First-principles data

compound & symmetry & system & theory & formation energy [eV atom⁻¹] & observed \\
\hline
HfSnSe$_4$ & P2/c, #13 & - & r2SCAN+rVV10 & -0.94 & - \\
TlBiSe$_2$ (thallium bismuth selenide) & P4/mmm, #123 & - & r2SCAN+rVV10 & -0.34 & - \\
CuMg$_5$O$_6$ & Pmma, #51 & - & r2SCAN+U & -2.66 & - \\
ordered TiNI$_{0.5}$Cl$_{0.5}$ & Pmma, #51 & - & r2SCAN+rVV10 & -1.59 & - \\
ordered PbSn$_{0.5}$Ge$_{0.5}$S$_2$ & R3m, #160 & - & r2SCAN & -0.44 & - \\
Cs$_2$Ga$_2$O(AsO$_4$)$_2$ & P-1, #2 & - & r2SCAN & -1.83 & - \\
Cs$_3$YBiSb & Pmmm, #47 & - & r2SCAN & -0.48 & - \\
W$_3$B$_4$ & Cmmm, #65 & - & PBEsol & -0.23 & - \\
CaLaAgSe$_2$S & Cmcm, #63 & - & r2SCAN & -1.81 & - \\
VRuB$_2$ & Pmc2$_1$, #26 & - & r2SCAN & -0.53 & - \\
Na$_2$Li$_2$Ca$_8$BiSb$_3$O$_4$ & Pmmm, #47 & - & r2SCAN+rVV10 & -1.88 & - \\
TaNbN2 & P63mc & - & r2SCAN & -1.33 & - \\
Zr8Re & R-3 & no spin & r2SCAN & -0.06 & - \\
HgMo$_2$Te$_4$ & R-3m, #166 & - & HSE06+D3 & -0.27 & - \\
LiGaAl$_3$P$_3$Se$_2$ & Cmc2$_1$, #36 & - & r2SCANh & -0.92 & - \\
ZnAl3GeN5 & P1 & - & r2SCAN & -1.09 & - \\
CuTiO$_3$ (copper titanate) & P-1, #2 & - & r2SCAN & -2.25 & - \\
Li2HfTiRhIrGeSi & R3m & - & r2SCANh & -0.90 & - \\
Ni$_2$Rh$_2$Pt & I4/mmm, #139 & - & r2SCAN & -0.02 & - \\
In3Br4 & Pm-3m & - & r2SCAN+rVV10 & -0.67 & - \\
CoSbSe & Pca2$_1$, #29 & - & r2SCAN & -0.27 & - \\
NaVN$_2$ & I-42d, #122 & - & HSEsol & -0.83 & - \\
CoRhIrS4 & Imma & - & r2SCAN+rVV10 & -0.56 & - \\
Li$_2$PtAl$_3$O$_6$ & R-3m, #166 & - & r2SCAN & -2.71 & - \\
CdSiP$_2$ (cadmium silicon phosphide) & Pna2$_1$, #33 & - & HSEsol & -0.27 & CdSiP2 (I-42d): formation enthalpy -108.8 kJ/mol \\
Cs$_2$Te$_3$ & Cmc2$_1$, #36 & - & PBEsol & -0.75 & - \\
VO(SO$_4$) (vanadyl sulfate) & C2, #5 & - & r2SCAN+U & -1.91 & VO(SO4) (phase not stated): formation enthalpy -1309 kJ/mol (298 K) \\
Cs$_8$Zn$_3$BeTi$_4$O$_{16}$ & Pm, #6 & - & r2SCAN & -2.44 & - \\
Co$_5$Si$_9$P & I-4, #82 & - & r2SCAN & -0.40 & - \\
C (carbon) & Immm, #71 & - & r2SCAN+rVV10 & 0.43 & C (diamond, Fd-3m): formation enthalpy 1.9 kJ/mol, or 0.0197 eV/atom (298 K, calorimetry) \\
CuAuWTe$_4$ & I222, #23 & - & r2SCAN & -0.07 & - \\
TiRuAs & P-62m, #189 & - & r2SCAN+rVV10 & -0.79 & - \\